Computed values

[DFT (PBEsol)] SnPtMgLi (No. 216): electronic DOS in a window of about ±0.2 eV centered on the Fermi energy = 0.270 states/eV per atom, mean magnitude of the group velocity on the Fermi surface = 9.738 10⁵ m/s, shear modulus (VRH average) = 45.67 GPa, polycrystalline Young's modulus (Hill) = 118.5 GPa, elastic stiffness c11 = 125.7 GPa, elastic stiffness c12 = 83.79 GPa
[DFT-LDA] cubic ruthenium diselenide: incompressibility = 159 GPa